Within r2SCAN, Cu substituting for Co in CoSnF6 (R-3) (1 in 4) is found to have a net spin magnetization integrated over the cell of 10 μ_B and a highest spin magnetic moment among all atomic sites of 2.743 μ_B.
Within r2SCAN+rVV10, an iridium-on-tin substitution (Ir$_\text{Sn}$) in Sr$_2$SnO$_4$ (P4$_2$/ncm) (1 of 4 replaced) is found to have a net spin magnetization integrated over the cell of 1 μ_B and a highest spin magnetic moment among all atomic sites of 0.538 μ_B.
Within r2SCAN, a neutral arsenic-site vacancy (V$_\text{As}$) (next to 2 Ga and 2 In) in In$_3$Ga$_5$P$_5$As$_3$ (Pmm2) (32-atom simulation cell) (remark: doubtful) is found to have a net spin magnetization integrated over the cell of 0.333 μ_B and a highest spin magnetic moment among all atomic sites of 0.034 μ_B.
Within r2SCAN+rVV10, Cu substituting for Mn in Li2MnSiO4 (Pmn21) (1 in 4) (remark: doubtful: the moment doesn't fit the electron count, so bands are partly filled on this k-mesh) is found to have a net spin magnetization integrated over the cell of 15.79 μ_B and a highest spin magnetic moment among all atomic sites of 4.219 μ_B.
A neutral Ga interstitial in Ga3NP2 (I-4m2) (30-atom cell) was studied in PBEsol (remark: doubtful: the moment doesn't fit the electron count, so bands are partly filled on this k-mesh), where its net spin magnetization integrated over the cell equals 0.775 μ_B and its highest spin magnetic moment among all atomic sites equals 0.096 μ_B.
A neutral strontium-site vacancy (V$_\text{Sr}$) in SrCaMnO$_4$ (I4mm) (28-atom simulation cell) was studied in r2SCAN, where its net spin magnetization integrated over the cell equals 0.025 μ_B and its highest spin magnetic moment among all atomic sites equals 2.477 μ_B.
Within r2SCAN+rVV10, Ni substituting for Al (site 1 of 2) in SrAl4O7 (C2/c) (1 in 8) is found to have a net spin magnetization integrated over the cell of 3 μ_B and a highest spin magnetic moment among all atomic sites of 1.968 μ_B.
Within rMS-RPBEl, a neutral Hf vacancy in HfFe2Ge (Fm-3m) (32-atom cell) is found to have a net spin magnetization integrated over the cell of 20 μ_B and a highest spin magnetic moment among all atomic sites of 2.063 μ_B.
Within r2SCAN, Ti substituting for Cu in chalcopyrite CuInS2 (I-42d) (25% Ti) (remark: doubtful: the moment doesn't fit the electron count, so bands are partly filled on this k-mesh) is found to have a net spin magnetization integrated over the cell of 2.292 μ_B and a highest spin magnetic moment among all atomic sites of 1.395 μ_B.
Within HLE17, a neutral lead antisite on the sulfur site (Pb$_\text{S}$) (next to 6 Pb) in BaPb$_2$S$_3$ (P$\bar{3}$m1) (24-atom simulation cell) is found to have a net spin magnetization integrated over the cell of 1.994 μ_B and a highest spin magnetic moment among all atomic sites of 0.492 μ_B.
A tin-on-bismuth substitution (Sn$_\text{Bi}$) (site 2 of 2) in ScBi$_2$InO$_6$ (R3) (1 of 8 replaced) was studied in r2SCAN+rVV10, where its net spin magnetization integrated over the cell equals 1 μ_B and its highest spin magnetic moment among all atomic sites equals 0.208 μ_B.
Mo substituting for Si in ε-FeSi (P213) (1 in 16) was studied in r2SCAN, where its net spin magnetization integrated over the cell equals 14.04 μ_B and its highest spin magnetic moment among all atomic sites equals 1.801 μ_B.
Within optPBE-vdW, an iron-on-silicon substitution (Fe$_\text{Si}$) in high-pressure clinoenstatite (MgSiO$_3$) (C2/c) (doped with 25% iron) is found to have a net spin magnetization integrated over the cell of 4 μ_B and a highest spin magnetic moment among all atomic sites of 3.035 μ_B.
Within N12, a lead-on-aluminum substitution (Pb$_\text{Al}$) (site 3 of 3) in Al$_4$CO$_4$ (Cmc2$_1$) (doped with 3.12% lead) is found to have a net spin magnetization integrated over the cell of 1.001 μ_B and a highest spin magnetic moment among all atomic sites of 0.244 μ_B.
A nitrogen-on-oxygen substitution (N$_\text{O}$) (next to 1 Cd, 3 Na and 2 Sn) in Na$_2$CdSnO$_4$ (P2/m) (1 of 16 replaced) was studied in r2SCAN, where its net spin magnetization integrated over the cell equals 1 μ_B and its highest spin magnetic moment among all atomic sites equals 0.639 μ_B.
Within v2-sregTM, a scandium-on-niobium substitution (Sc$_\text{Nb}$) in cation-ordered rock-salt Li$_3$NbO$_4$ (1 of 4 replaced) is found to have a net spin magnetization integrated over the cell of 1.995 μ_B and a highest spin magnetic moment among all atomic sites of 0.462 μ_B.